| compound | space group | case | method | remark | result |
|---|---|---|---|---|---|
| AlSb | F-43m | Na on Al's site | r2SCAN+rVV10 | - | unpaired-spin count for q = 0 0.0; unpaired-spin count for q = -1 1; unpaired-spin count for q = -2 0.0; on-site magnetic moment of Na in the -1 charge state, integrated over the PAW sphere 0.01 μB |
| HfBr adsorbate on the Si termination of HfSi(210) (axis convention b < c < a) | - | - | rev-vdW-DF2 | this method missed its lab check | ΔE_f (vs. Hf(s), HBr(g), H₂(g)) -1.33 eV |
| surface-bound PH₂ on silicon-terminated Mo₃Si(110) | - | - | RPBE//rev-vdW-DF2 | the same calculation in rev-vdW-DF2 missed its lab check | formation energy w.r.t. PH₃(g) + H₂(g) -0.61 eV |
| the gas-phase dissociative ionization e⁻ + InMe(OSiH3) → In(OSiH3) + CH3⁺ + 2 e⁻ | - | - | r2SCAN-D4//ωB97X-D3(BJ) | not checked against measurements | thermochemical threshold at 0 K 10.69 eV |
| an O vacancy near the interface of amorphous HfO2 on amorphous InGa3Zn2O8 | - | 0.1 Å into the amorphous HfO2 from interface 2, total charge +2, reaction: H in the O vacancy + H on a nearby anion → the vacancy + H2 | r2SCAN meta-GGA | one path at one site in one model; the reactants have a lower arrangement; only H's modes are counted; not checked against measurements | change in forward barrier height due to zero-point energy, for hydrogen -0.121 eV; ZPE correction to the forward barrier (D) -0.085 eV; zero-point contribution to the barrier of the back reaction with hydrogen -0.054 eV; change in reverse barrier height due to zero-point energy, D case -0.038 eV; ZPE correction to the reaction energy (H) -0.066 eV; ZPE correction to ΔE_rxn with D in place of H -0.047 eV |
| NH₂/NH-terminated β-Si₃N₄(0001) (6.0 NH₂ nm⁻², 6.0 NH nm⁻²) | - | band of the rock of CH2 bonded to C and Si (mixed with the rock of CH3 bonded to C; the higher in wavenumber of 2 such; one mode per cell) at the reacting site after the step N-H* + Si(nPr)Cl3 → N-Si(nPr)Cl2* + HCl, A_cell = 1.5 nm² | DFT (PBEsol) | not checked against measurements; the product may have lower forms | IR intensity per cell with the field normal to the surface 1.2 km/mol |
| InGaZnO₄ (amorphous, quench rate = 270 K/ps) | - | Ga atom (neighbours O at 1.84, 1.87 and 1.87 Å; nearest metal Zn at 3.16 Å; 1.81 Å from the defect) with the most spin in its sphere at an O vacancy (charge +1; the missing O was bonded to 1 In, 1 Ga and 2 Zn; nearest metals Ga at 1.8 Å, In at 2.1 Å, Zn at 2.3 Å, Zn at 2.5 Å and In at 3.6 Å) | LAK on r2SCAN geometries | not checked against measurements; a learned potential made the glass; the isotropic part lacks core polarization; this form is never the stable one in HSE06 | isotropic ⁶⁹Ga hyperfine interaction A_iso 1421 MHz; smallest-magnitude ⁶⁹Ga A-tensor principal value 1361 MHz; intermediate-magnitude principal value of the ⁶⁹Ga hyperfine tensor 1366 MHz; gallium-69 principal hyperfine parameter A of largest magnitude 1535 MHz |
| SnO₂:As (P42/mnm, 4.17% of the Sn sublattice, [As] = 1.1×10²¹ cm⁻³) | - | periodic dopants in charge state q = 0, undoped lattice parameters from r2SCAN, w/o SOC | HSE06 on r2SCAN geometries | not checked against measurements | free electrons per dopant 1; computed band gap E_g of the undoped host 2.828 eV |